* MgHg4SeTe4 (Imm2), neutral Hg vacancy (site 4 of 4), 30-atom cell, from the pure elements: PET-OMAD-S (machine-learned potential) energy of formation 1.69 eV